Simulation summary

GaInTeSe, isolated sheet by LDA (remark: doubtful: it includes the strain energy of another functional's geometry) → E$_{mix}$ (reference: InGaSe$_{2}$ and InGaTe$_{2}$ sheets of the same type) 9.736 meV per atom